Computed values

| Compound | Space group | Case | Theory | Result |
|---|---|---|---|---|
| Ca2Ta2O6F | Fd-3m | - | r2SCAN+rVV10 | intraband plasma frequency for a-axis polarisation 0.58 eV; ωp,b 0.58 eV; ωp (E ∥ c) 0.58 eV; plasma frequency maximized over polarization directions 0.58 eV |
| Hf2Mo3Si(21-30) | P63/mmc | - | r2SCAN | γ_surf 2.58 J/m^2 |
| V2W2O11 | P-1 | - | r2SCAN | bulk elastic modulus 81 GPa |
| CaAu2Ga8 | I4/mmm | - | PBEsol | bulk elastic modulus 73 GPa |
| Fe2HfGe | Fm-3m | - | HSE06 | theoretical energy band gap 1.72 eV |
| ScAlTeO6(11-22) | P312 | - | r2SCAN | VBM depth below vacuum 7.13 eV |
| nickel gallium oxide | Imma | - | r2SCAN+U+rVV10 | V/N 10.0 Å³/atom |
| C8H8Br | C222 | - | r2SCAN | minimum plasma frequency over polarization directions 0.01 eV; intermediate principal plasma energy normalized to the largest 0.67; solar absorptance of a flat surface 38 %; luminous transmittance in daylight (10 nm film) 95 %; −ε′/ε″ (633 nm) 6.48; power reflection coefficient at 633 nm 64 % |
| Ba2Fe2SiO7 | Cmm2 | - | r2SCAN+U | maximum magnetic moment on an individual atom 3.71 μB; magnetization 0.00 T; energetic preference for ferromagnetism over the lowest-lying alternative ordering -187 meV per magnetic atom |
| Nd2MnTe7 | Cmcm | wavelength: 633, thickness: 10 | r2SCAN+rVV10 | minimum plasma frequency over polarization directions 0.03 eV; intermediate principal plasma energy normalized to the largest 1; transparency bandwidth above the lowest plasmon energy 0.00 eV; power reflection coefficient at 633 nm 54 %; −ε′/ε″ (633 nm) 0.00; L* 62 |
| NaCu2Ga8(105) | I4/mmm | - | r2SCAN | γ_surf 0.85 J/m^2 |
| TbNiAl2 | Cmcm | - | PBEsol | bulk elastic modulus 97 GPa |
| lutetium tungstate | P-421m | - | r2SCANh | electronic dielectric constant 3.07; frequency of the softest optical mode at the Brillouin-zone center 37 1/cm; max. Gamma-point phonon frequency (incl. LO/TO splitting) 1033 1/cm |
| Zn2TeS | Cm | - | r2SCAN | aa component of the lattice thermal conductivity tensor at 300 K (BTE with r2SCAN force constants) 10.27 W m⁻¹ K⁻¹; r2SCAN lattice thermal conductivity κL in the b direction at 300 K from the phonon Boltzmann equation 12.24 W m⁻¹ K⁻¹; c-axis κ_lat at 300 K from first-principles Boltzmann transport (r²SCAN) 10.40 W m⁻¹ K⁻¹; phonon mean free path at 50% cumulative lattice thermal conductivity at 300 K (BTE, r2SCAN) 165.5 nm; direction-averaged phonon thermal conductivity of the isotopically pure crystal at 300 K from the Boltzmann transport equation with r2SCAN 11.42 W m⁻¹ K⁻¹; four-phonon scattering rate of heat-carrying phonons normalized to their total rate at 300 K (Boltzmann equation, r2SCAN functional) 15.1 % |
| Na2Cd3SnO6(11-22) | P3112 | - | r2SCAN | γ_surf 0.95 J/m^2 |
| marcasite-type ruthenium diarsenide | Pnnm | - | HSE06 | theoretical lowest direct bandgap 1.55 eV |